Calculated properties

HCl adsorbed on bare NiAl(110), coverage 1.08 per nm², intact; r2SCAN+rVV10; shortest nonbonded distance from adsorbate H to surface Ni 2.35 Å; largest change in Cl-H bond length on adsorption 0.028 Å
CH₄(ads) on clean Ni(111), coverage 1.20 per nm², intact; r2SCAN+rVV10; shortest nonbonded distance from adsorbate H to surface Ni 2.78 Å; largest change in C-H bond length on adsorption 0.005 Å